Computed values

GW (G₀W₀@r2SCAN) run on Cs2CaZn2S4 [C2/m], on the lattice of Cs2CaCd2S4 finished: computed band gap = 4.00 eV
HSE06 hybrid DFT run on Ag2ScAlSTe3 [P1], on the lattice of Ag2AlGaSTe3 finished: computed band gap = 2.21 eV
DFT-LDA run on V3CP [Cmcm], +1% biaxial strain in the (001) plane finished: computed band gap = 0.00 eV
MS2 run on In3Al2B3P8 [P222], +2% biaxial strain in the (010) plane finished: computed band gap = 0.98 eV
DFT (PBEsol) run on FeCoAl [I4mm] finished: computed band gap = 0.00 eV
HSE12s run on LuTaSe4 [P2/c] finished: computed band gap = 1.14 eV
HSE06 hybrid DFT run on InZnVF6 [P312], no spin finished: computed band gap = 1.97 eV
HISS run on Cu2MnSnS4 [Fmm2] finished: computed band gap = 2.10 eV; vs measured: Cu2MnSnS4 (stannite, I-42m): band gap 1.59 eV (direct)
r2SCAN+rVV10 run on Lu2SeO5 [Aem2], on the lattice of Bi2SeO5 finished: computed band gap = 4.39 eV
HSE06 hybrid DFT run on InNiGaF6 [P312] finished: computed band gap = 4.62 eV
PBEsol0 run on TiSn3S8 [R-3m], +2% biaxial strain in the (11-20) plane finished: computed band gap = 1.92 eV
DFT (PBEsol) run on PdNiSn2 [P4mm] finished: computed band gap = 0.00 eV